Simulation summary

Ti adatom on free-standing monolayer SnO
functional: DFT-HSE06
remark: the same atoms are lower as another defect; such sites, shapes and spins missed their lab check
distance from the Ti atom to its nearest neighbour, Sn (charge -1): 2.87 Å
height of the Ti atom above the sheet's outer atomic plane (charge -1): 1.85 Å
Bader charge of the Ti atom (charge -1): 0.54 e
net spin moment (charge -2): 4 μB
distance from the Ti atom to its nearest neighbour, Sn (charge -2): 2.95 Å
height of the Ti atom above the sheet's outer atomic plane (charge -2): 2.01 Å